Simulation summary

* 2H-MoSe2, cobalt interstitial: r²SCAN+rVV10 with HSE06 band edges (remark: a lower state may be missing; less sure for a partly filled d or f shell; a charge may not be stable) transition level above valence band (+1/0) 0.76 eV, transition level below conduction band (+1/0) 0.63 eV, transition level above valence band (0/-1) 0.89 eV, transition level below conduction band (0/-1) 0.50 eV
* ordered Mg0.5Zn0.5Se in No. 115, manganese interstitial, ordered alloy: r²SCAN+rVV10 with HSE06 band edges (remark: a lower state may be missing; less sure for a partly filled d or f shell; the host's gap may be too narrow) transition level above valence band (+2/+1) 1.93 eV, transition level below conduction band (+2/+1) 1.01 eV, transition level above valence band (+1/0) 2.93 eV, transition level below conduction band (+1/0) 0.01 eV